formula	system	method	remark	a_iso (183W, atom with the most spin, q = +1) [MHz]
substitutional tungsten (W_In) with additional hydrogen near the a-HfO2/a-In3GaZn2O8 heterointerface	z = 1.3 Å into amorphous In3GaZn2O8, with z = 0 at interface 1	HSE06	one site in one model; this method missed its lab check	-101.3